compound  symmetry  method  mean electron mass [m_e]
C₂₀H₃₆N₄O₁₀  P1̄  r2SCAN+rVV10  7.70
Rb2ZrBr8  C2/m  r2SCAN+rVV10  1.50